Simulation summary

At the r2SCAN level, L12 Ir3V (pressure: 6 GPa) shows a D(E) averaged from about 0.2 eV below to about 0.2 eV above EF of 0.471 states/eV per atom and a Fermi-surface average of vF of 5.304 10⁵ m/s.